Simulation summary

crystal & case & theory & a [Å] & average nearest-neighbour interatomic distance [Å] & thickness excluding van der Waals radii [Å] & centre-to-centre interlayer spacing [Å] \\
\hline
S2 Ta1 & two-dimensional (2D) nanosheet, two monolayers stacked with a 180° twist, sulfur above sulfur & PBE+D3(BJ) & 3.337 & 2.468 & 9.464 & 6.374 \\